Relaxed structures from a DFT study of these cases:
- the reaction Sc* + F* + CF3COOH(g) → Sc(CF3COO)* + HF(g) at a top Sc atom (originally bonded to 5 F) on ScF3(100) at its fivefold site
- the reaction Sc(CF3COO)* + 2 F* → Sc vacancy + ScF2(CF3COO)(g) at a top Sc atom (originally bonded to 5 F) on ScF3(100) at its fivefold site
- the reaction Sc* + 3 F* → Sc vacancy + ScF3(g) at a top Sc atom (originally bonded to 5 F) on ScF3(100) at its fivefold site
- the reaction Sc* + 3 F* + CF3COOH(g) → Sc vacancy + ScF2(CF3COO)(g) + HF(g) at a top Sc atom (originally bonded to 5 F) on ScF3(100) at its fivefold site
- the etch reaction ScF3(s) + CF3COOH(g) → ScF2(CF3COO)(g) + HF(g) of bulk ScF3 (Pm-3m)
- a top Sc atom (originally bonded to 5 F) carrying 1 CF3COO (the surface has 1 F fewer) on ScF3(100) at its fivefold site

They can include metastable forms and reference structures, such as a clean host or a free molecule. Learned potentials proposed many of the starting structures, and made any amorphous part.

A slab (2 C, 92 F, 2 O and 30 Sc atoms), relaxed in r2SCAN+rVV10 with the first 35 atoms held:
126
Lattice="12.7155 0 0 0 12.7155 0 0 0 32.5" pbc="T T F"
F 8.837 1.39 6.002
F 1.21 3.934 6.002
F 6.298 6.477 6
F 11.379 9.02 6.001
F 3.749 11.561 6.002
Sc 8.912 1.263 7.825
Sc 1.282 3.806 7.824
Sc 6.368 6.349 7.822
Sc 11.455 8.892 7.823
Sc 3.825 11.435 7.824
F 10.866 0.598 7.906
F 0.639 1.844 7.917
F 3.237 3.141 7.907
F 5.725 4.387 7.915
F 8.323 5.684 7.906
F 10.812 6.931 7.918
F 0.694 8.227 7.903
F 3.183 9.474 7.919
F 5.78 10.771 7.904
F 8.268 12.017 7.918
F 4.487 0.663 8.087
F 6.963 1.904 8.101
F 9.573 3.205 8.089
F 12.049 4.447 8.099
F 1.943 5.748 8.091
F 4.419 6.989 8.096
F 7.029 8.292 8.088
F 9.506 9.533 8.1
F 12.117 10.835 8.087
F 1.877 12.076 8.102
Sc 0.005 0.001 8.293
Sc 5.091 2.544 8.293
Sc 10.177 5.087 8.293
Sc 2.548 7.63 8.292
Sc 7.634 10.173 8.293
F 8.995 1.146 9.999
F 1.352 3.697 9.976
F 6.42 6.222 9.972
F 11.525 8.796 9.97
F 3.92 11.317 9.976
F 12.592 0.151 10.201
F 4.988 2.686 10.206
F 10.101 5.227 10.205
F 2.471 7.755 10.21
F 7.538 10.327 10.206
F 6.986 1.899 11.936
Sc 1.288 3.807 11.929
Sc 6.37 6.351 11.926
F 6.994 8.266 11.937
Sc 11.447 8.89 11.922
Sc 3.819 11.441 11.927
F 1.902 12.071 11.869
F 4.452 0.636 12.021
Sc 8.91 1.261 11.979
F 9.567 3.179 12
F 12.092 4.449 11.986
F 1.917 5.721 12.032
F 4.448 6.985 12.009
F 9.534 9.528 11.983
F 12.088 10.81 12.022
F 0.652 1.902 12.184
F 3.184 3.178 12.216
F 5.735 4.455 12.213
F 8.269 5.718 12.207
F 10.824 6.994 12.17
F 0.636 8.268 12.202
F 3.191 9.539 12.199
F 8.282 12.062 12.223
Sc 0.017 12.707 12.228
F 10.826 0.621 12.275
Sc 5.106 2.536 12.267
Sc 10.186 5.075 12.264
Sc 2.551 7.626 12.273
Sc 7.629 10.159 12.265
F 5.711 10.813 12.255
F 8.742 1.457 13.989
F 1.191 3.894 14.003
F 6.317 6.536 13.992
F 11.367 9.015 13.993
F 3.615 11.602 14.001
F 5.165 2.431 14.221
F 10.289 5.033 14.215
F 2.588 7.54 14.231
F 7.657 9.914 14.205
F 0.348 12.542 14.182
F 10.879 0.606 15.476
F 8.297 12.05 15.849
Sc 1.303 3.815 15.916
Sc 6.374 6.379 15.908
Sc 11.426 8.892 15.906
Sc 3.761 11.476 15.915
Sc 8.965 1.228 15.961
F 3.163 3.166 16.096
F 5.763 4.499 16.116
F 8.245 5.733 16.098
F 10.844 7.023 16.144
F 0.587 8.276 16.139
F 3.148 9.6 16.133
F 5.628 10.808 16.077
Sc 12.664 0.01 16.171
F 0.672 1.915 16.218
F 9.607 3.12 16.156
F 12.086 10.77 16.237
F 4.419 0.589 16.268
F 7.076 1.856 16.28
F 12.168 4.413 16.299
F 1.921 5.661 16.265
F 4.503 6.981 16.252
F 9.587 9.513 16.291
Sc 7.612 10.192 16.328
Sc 5.149 2.534 16.363
Sc 10.19 5.056 16.356
Sc 2.548 7.633 16.372
F 6.985 8.213 16.367
F 1.897 12.082 16.449
O 9.63 0.801 17.919
O 11.797 0.218 18.029
F 7.628 10.478 18.137
F 5.017 2.659 18.183
F 10.122 5.133 18.184
F 2.502 7.73 18.198
C 10.642 0.382 18.504
C 10.499 12.694 19.993
F 10.71 11.373 20.097
F 9.298 0.26 20.471
F 11.419 0.611 20.728

A slab (2 C, 92 F, 2 O and 30 Sc atoms), relaxed in r2SCAN+rVV10 with the first 35 atoms held:
126
Lattice="12.7155 0 0 0 12.7155 0 0 0 32.5" pbc="T T F"
F 8.837 1.39 6.002
F 1.21 3.934 6.002
F 6.298 6.477 6
F 11.379 9.02 6.001
F 3.749 11.561 6.002
Sc 8.912 1.263 7.825
Sc 1.282 3.806 7.824
Sc 6.368 6.349 7.822
Sc 11.455 8.892 7.823
Sc 3.825 11.435 7.824
F 10.866 0.598 7.906
F 0.639 1.844 7.917
F 3.237 3.141 7.907
F 5.725 4.387 7.915
F 8.323 5.684 7.906
F 10.812 6.931 7.918
F 0.694 8.227 7.903
F 3.183 9.474 7.919
F 5.78 10.771 7.904
F 8.268 12.017 7.918
F 4.487 0.663 8.087
F 6.963 1.904 8.101
F 9.573 3.205 8.089
F 12.049 4.447 8.099
F 1.943 5.748 8.091
F 4.419 6.989 8.096
F 7.029 8.292 8.088
F 9.506 9.533 8.1
F 12.117 10.835 8.087
F 1.877 12.076 8.102
Sc 0.005 0.001 8.293
Sc 5.091 2.544 8.293
Sc 10.177 5.087 8.293
Sc 2.548 7.63 8.292
Sc 7.634 10.173 8.293
F 8.978 1.231 10.002
F 1.324 3.717 9.977
F 6.441 6.252 9.976
F 11.542 8.848 9.976
F 3.898 11.325 9.974
F 12.647 0.093 10.21
F 5.03 2.675 10.206
F 10.06 5.127 10.208
F 2.464 7.754 10.21
F 7.535 10.243 10.205
Sc 1.28 3.81 11.931
Sc 6.363 6.356 11.928
Sc 11.452 8.895 11.931
Sc 3.826 11.441 11.928
F 4.411 0.657 12.004
Sc 8.912 1.262 11.985
F 6.977 1.875 12.047
F 12.056 4.386 12.025
F 1.848 5.746 12.035
F 4.431 6.941 11.992
F 10.879 6.969 11.993
F 6.953 8.281 12.047
F 9.522 9.477 12.016
F 1.894 12.018 11.974
F 12.031 10.819 12.112
F 8.328 12.044 12.059
F 10.85 0.697 12.188
F 0.711 1.89 12.176
F 3.195 3.246 12.156
F 9.5 3.208 12.186
F 5.782 4.442 12.185
Sc 10.182 5.096 12.242
F 8.284 5.774 12.221
F 0.655 8.325 12.226
F 3.242 9.521 12.195
F 5.737 10.855 12.217
Sc 5.091 2.544 12.269
Sc 2.549 7.628 12.274
Sc 7.639 10.174 12.274
Sc 0.016 12.711 12.276
F 8.818 1.139 14.001
F 1.217 3.897 14.014
F 6.283 6.468 13.997
F 11.307 8.804 14.014
F 3.732 11.58 13.996
F 5.005 2.49 14.219
F 10.379 5.375 14.202
F 2.625 7.516 14.231
F 7.711 10.136 14.231
F 0.147 12.622 14.225
F 9.576 3.236 15.51
Sc 1.281 3.8 15.931
Sc 6.356 6.392 15.91
Sc 11.417 8.843 15.934
Sc 3.811 11.461 15.913
F 10.827 0.663 16.016
Sc 8.935 1.33 15.983
F 7.022 1.938 16.03
F 5.759 4.513 16.118
F 0.58 8.217 16.093
F 3.205 9.57 16.123
F 5.682 10.835 16.128
F 0.67 1.933 16.182
F 3.139 3.202 16.237
Sc 10.166 5.023 16.193
F 8.257 5.754 16.156
F 6.993 8.237 16.21
F 12.065 10.697 16.203
F 8.314 12.145 16.237
F 4.426 0.598 16.29
F 12.113 4.422 16.324
F 1.886 5.662 16.27
F 4.506 6.974 16.31
F 9.578 9.477 16.279
F 1.956 12.031 16.314
Sc 5.118 2.549 16.358
F 10.819 6.971 16.449
Sc 2.543 7.627 16.372
Sc 7.641 10.219 16.383
Sc 12.707 12.68 16.361
O 9.087 2.089 17.948
O 9.751 4.233 18.049
F 12.598 0.028 18.186
F 5.27 2.651 18.182
F 2.443 7.731 18.195
F 7.549 10.164 18.208
C 9.257 3.175 18.525
C 8.806 3.289 20.002
F 7.872 4.247 20.094
F 8.303 2.153 20.457
F 9.846 3.643 20.766

A slab (2 C, 92 F, 2 O and 30 Sc atoms), relaxed in r2SCAN+rVV10 with the first 35 atoms held:
126
Lattice="12.7155 0 0 0 12.7155 0 0 0 32.5" pbc="T T F"
F 8.837 1.39 6.002
F 1.21 3.934 6.002
F 6.298 6.477 6
F 11.379 9.02 6.001
F 3.749 11.561 6.002
Sc 8.912 1.263 7.825
Sc 1.282 3.806 7.824
Sc 6.368 6.349 7.822
Sc 11.455 8.892 7.823
Sc 3.825 11.435 7.824
F 10.866 0.598 7.906
F 0.639 1.844 7.917
F 3.237 3.141 7.907
F 5.725 4.387 7.915
F 8.323 5.684 7.906
F 10.812 6.931 7.918
F 0.694 8.227 7.903
F 3.183 9.474 7.919
F 5.78 10.771 7.904
F 8.268 12.017 7.918
F 4.487 0.663 8.087
F 6.963 1.904 8.101
F 9.573 3.205 8.089
F 12.049 4.447 8.099
F 1.943 5.748 8.091
F 4.419 6.989 8.096
F 7.029 8.292 8.088
F 9.506 9.533 8.1
F 12.117 10.835 8.087
F 1.877 12.076 8.102
Sc 0.005 0.001 8.293
Sc 5.091 2.544 8.293
Sc 10.177 5.087 8.293
Sc 2.548 7.63 8.292
Sc 7.634 10.173 8.293
F 8.897 1.173 10.006
F 1.371 3.684 9.959
F 6.305 6.273 9.963
F 11.528 8.829 9.973
F 3.87 11.328 9.979
F 12.701 0.102 10.212
F 5.085 2.67 10.208
F 10.144 5.193 10.203
F 2.522 7.747 10.217
F 7.572 10.283 10.213
F 12.113 4.557 11.783
Sc 1.238 3.825 11.904
F 8.228 5.586 11.867
Sc 6.393 6.331 11.914
Sc 11.469 8.888 11.924
Sc 3.822 11.436 11.929
F 4.498 0.623 11.998
Sc 8.898 1.276 11.982
F 9.533 3.185 12.01
F 1.97 5.712 12.045
F 7.059 8.234 12.032
F 9.566 9.566 12.04
F 10.795 0.578 12.096
F 3.137 3.128 12.071
F 4.491 7.035 12.113
F 10.856 6.992 12.115
F 12.136 10.793 12.073
F 1.924 12.122 12.061
F 0.576 1.94 12.212
F 6.973 1.938 12.184
Sc 5.052 2.548 12.234
F 5.656 4.463 12.228
F 0.653 8.245 12.191
F 3.158 9.556 12.22
F 5.708 10.754 12.192
F 8.218 12.087 12.217
Sc 12.71 0.007 12.274
Sc 10.18 5.085 12.301
Sc 2.571 7.62 12.276
Sc 7.644 10.16 12.271
F 9.045 1.345 14.022
F 1.279 3.917 14.016
F 11.037 4.262 14.043
F 6.482 6.356 14.013
F 11.416 8.916 14.017
F 3.803 11.596 14.008
F 9.37 5.924 14.077
F 4.745 2.535 14.208
F 2.586 7.546 14.247
F 7.666 10.025 14.231
F 12.71 12.654 14.242
F 6.913 1.933 15.541
Sc 10.206 5.073 15.665
Sc 1.24 3.827 15.93
Sc 6.477 6.335 15.924
Sc 11.468 8.868 15.926
Sc 3.799 11.454 15.913
Sc 8.825 1.314 15.99
F 8.254 12.11 16.031
F 9.481 3.26 16.121
F 10.728 0.69 16.244
F 0.634 1.96 16.155
Sc 5.103 2.527 16.187
F 5.755 4.461 16.202
F 4.59 6.941 16.211
F 10.883 6.941 16.189
F 0.625 8.244 16.213
F 3.211 9.576 16.152
F 5.672 10.822 16.153
F 1.939 12.068 16.221
F 4.424 0.611 16.342
F 1.924 5.661 16.265
F 7.046 8.187 16.286
F 9.607 9.458 16.293
F 12.062 10.733 16.253
Sc 12.663 0.005 16.37
F 3.135 3.189 16.385
F 12.106 4.493 16.399
F 8.308 5.655 16.43
Sc 2.613 7.606 16.366
Sc 7.649 10.183 16.351
O 8.094 1.582 17.961
O 5.961 2.298 18.066
F 0.036 0.049 18.2
F 2.636 7.651 18.199
F 7.59 10.311 18.181
C 7.073 1.975 18.554
C 7.174 2.143 20.091
F 7.249 3.46 20.361
F 8.25 1.549 20.586
F 6.09 1.653 20.693

A molecule (2 C, 5 F, 2 O and 1 Sc atoms), relaxed in r2SCAN+rVV10:
10
pbc="F F F"
Sc 0.103 -1.682 -1.328
F -0.795 -1.71 -2.921
F 1.097 -3.158 -0.907
O -0.858 -0.684 0.291
C -0.007 0.24 0.16
C -0.086 1.437 1.131
F 0.193 1.015 2.37
F 0.776 2.389 0.799
F -1.32 1.947 1.123
O 0.897 0.205 -0.718
